Calculated properties

Compound; Space group; Method; Refractive index at long wavelengths; Electronic permittivity; Refractive index at 589 nm; Birefringence at long wavelengths; Birefringence at 589 nm; Onset of direct absorption at 1 per μm [eV]
BiMg₂Rb₂As; P4mm; r²SCAN+rVV10 shifted to the HSE06 gap; 2.75; 7.54; 3.19; 0.085; 0.078; 1.30
PbC₁₂N₄H₁₀Br₂; P1̄; r²SCAN+rVV10 shifted to the HSE06 gap; 1.93; 3.72; 2.04; 0.480; 0.622; 2.66